CaCuAlSi2 (space group I-4m2) by DFT-r2SCAN -> states at the Fermi level 0.24 per eV per atom
tetragonal Ca$_2$Rh$_3$GaGe$_4$ (space group P$\bar{4}$m2) by DFT-r2SCAN -> states at the Fermi level 0.53 per eV per atom